a-SiO2, surface OH number density = 4.1 per nm², etch step (*O)SiF3 + HF(g) + HF(g) → *OH + HF(g) + SiF4(g) (HF breaking the last Si-O back bond, with a second HF as the proton's relay; once the site has reacted with 1 HF), initial bond lengths at one Si site: Si–F 1.56, 1.57, 1.57 Å, Si–O 1.59 Å, cell area 1.45 nm² by transition-state theory on ωB97M-V//r2SCAN+rVV10 (remark: r2SCAN+rVV10 missed its lab check on barriers; one patch of a glass that a learned potential made; one site of one small amorphous model; the surface is metastable, as it has a lower form) -> log10 of the rate constant of crossing the barrier in s⁻¹ (from the adsorbed state, 25 °C) -10.4, log10 of the rate constant of crossing the barrier in s⁻¹ (from the adsorbed state, 250 °C) -0.8, log10 of the rate constant of crossing the barrier in s⁻¹ (from the adsorbed state, 600 °C) 4.2
otherwise bare Si(001)-(2×1), reaction SiCl2* → SiCl* + Cl* (decomposition of an adsorbed fragment; the group's Cl moves to a surface Si atom that is two bonds from its site) bridging the two atoms of one dimer (Si and Si), lateral cell area of 2.36 nm² by transition-state theory on rev-vdW-DF2//r2SCAN+rVV10 (remark: r2SCAN+rVV10 missed its lab check on barriers; a state with two lone dangling bonds may have a lower, spin-polarized form) -> log10 of the rate constant of crossing the barrier in s⁻¹ (400 °C) 8.6, log10 of the rate constant of crossing the barrier in s⁻¹ (600 °C) 9.5, log10 of the rate constant of crossing the barrier in s⁻¹ (800 °C) 10.1, log10 of the rate constant of crossing the barrier in s⁻¹ (1000 °C) 10.5
clean Si0.5Ge0.5(001)-2×1, strained to the lattice of Si (−2.0%), reaction Ge (adatom) + Si (top layer) → Ge (top layer) + Si (adatom) (an adatom's exchange into the top layer), 2.36 nm² cell by transition-state theory on rev-vdW-DF2//r2SCAN+rVV10 (remark: not checked against measurements; one random arrangement of the alloy) -> log10 of the rate constant of crossing the barrier in s⁻¹ (400 °C) 5.1, log10 of the rate constant of crossing the barrier in s⁻¹ (600 °C) 6.9, log10 of the rate constant of crossing the barrier in s⁻¹ (800 °C) 8.1, log10 of the rate constant of crossing the barrier in s⁻¹ (1000 °C) 8.8
beta-Si3N4 (0001) surface, 6.0 NH2/nm² + 6.0 NH/nm², reaction N-H* + ZrCl4 → N-ZrCl3* + HCl (first ligand exchange), lateral cell area of 1.50 nm² by transition-state theory on ωB97M-V//r2SCAN+rVV10 (remark: r2SCAN+rVV10 missed its lab check on barriers; a higher saddle may lie on the way; other bonds change too; the products lie above the transition state) -> log10 of the rate constant of crossing the barrier in s⁻¹ (from the adsorbed state, 100 °C) 1.6, log10 of the rate constant of crossing the barrier in s⁻¹ (from the adsorbed state, 200 °C) 4.0, log10 of the rate constant of crossing the barrier in s⁻¹ (from the adsorbed state, 300 °C) 5.7, log10 of the rate constant of crossing the barrier in s⁻¹ (from the adsorbed state, 400 °C) 6.8
hydroxylated α-Al2O3(0001), with 15.3 bridging OH per nm², reaction O-H* + O-Zr(NMe2)3* → (O)2Zr(NMe2)2* + HNMe2 (later ligand exchange; following O-H* + Zr(NMe2)4 → O-Zr(NMe2)3* + HNMe2; the grafted Zr is bonded to one O and two OH of the surface), 1.37 nm² cell by transition-state theory on ωB97M-V//r2SCAN+rVV10 (remark: r2SCAN+rVV10 missed its lab check on barriers; the products lie above the transition state) -> log10 of the rate constant of crossing the barrier in s⁻¹ (100 °C) 11.4, log10 of the rate constant of crossing the barrier in s⁻¹ (200 °C) 11.7, log10 of the rate constant of crossing the barrier in s⁻¹ (300 °C) 11.8, log10 of the rate constant of crossing the barrier in s⁻¹ (400 °C) 11.9
otherwise clean Si(001)-2×1, with one C atom in the nearest like top site that isn't bonded to the site, reaction BH2* → BH* + H* (decomposition of an adsorbed fragment; the group's H moves to a surface Si atom that is three or more bonds from its site, and its B atom bonds to a surface Si atom that is bonded to its site) at the two atoms of one dimer (Si-BH2 and Si-H), 2.36 nm² cell by transition-state theory on RPBE//r2SCAN+rVV10 (remark: r2SCAN+rVV10 missed its lab check on barriers; the reference surface relaxed to a lower form; the surface rearranged as it relaxed) -> log10 of the rate constant of crossing the barrier in s⁻¹ (400 °C) 4.5, log10 of the rate constant of crossing the barrier in s⁻¹ (600 °C) 6.5, log10 of the rate constant of crossing the barrier in s⁻¹ (800 °C) 7.7, log10 of the rate constant of crossing the barrier in s⁻¹ (1000 °C) 8.6
clean Si(001)-2×1, with one Ga atom just under the site, reaction AsH3(g) → AsH2* + H* (dissociative adsorption) at the two atoms of one dimer (bare Si and bare Si), 2.36 nm² cell by transition-state theory on HSE06-D3(BJ)//r2SCAN+rVV10 (remark: r2SCAN+rVV10 missed its lab check on barriers; the adsorbed state is at another site) -> log10 of the rate constant of crossing the barrier in s⁻¹ (from the adsorbed state, 400 °C) 7.8, log10 of the rate constant of crossing the barrier in s⁻¹ (from the adsorbed state, 600 °C) 8.9, log10 of the rate constant of crossing the barrier in s⁻¹ (from the adsorbed state, 800 °C) 9.6, log10 of the rate constant of crossing the barrier in s⁻¹ (from the adsorbed state, 1000 °C) 10.1
amorphous Si2N2O with 1.7 NH2, 3.4 OH and 3.4 NH per nm², etch step (*NH)2(*O)SiF + HF(g) + NH3(g) → (*NH)(*O)SiF2 + *NH2 + NH3(g) (HF breaking the Si-N back bond, with NH3 as the proton's relay), at the Si that starts bonded to F at 1.59, O at 1.64, N at 1.69 and N at 1.71 Å, whose 1.71 Å bond breaks, 1.18 nm² cell by transition-state theory on HSE06-D3(BJ)//r2SCAN+rVV10 (remark: r2SCAN+rVV10 missed its lab check on barriers; its edge-sharing tetrahedra may be unusually reactive; one patch of a glass that a learned potential made; one site of one small amorphous model; the surface is metastable, as it has a lower form) -> log10 of the rate constant of crossing the barrier in s⁻¹ (from the adsorbed state, 25 °C) 4.4, log10 of the rate constant of crossing the barrier in s⁻¹ (from the adsorbed state, 250 °C) 7.4, log10 of the rate constant of crossing the barrier in s⁻¹ (from the adsorbed state, 600 °C) 8.9